NH3 adsorbed on α-quartz SiO2(0001) with 9.7 F per nm², coverage 0.70 per nm², intact by HSE06-D3//r²SCAN+rVV10 (remark: not checked against measurements) → binding energy to the surface (negative if bound) -0.62 eV